First-principles data

r²SCAN0 predicts that LiBaScP2 (space group I-4m2) has a calculated band gap of 2.24 eV.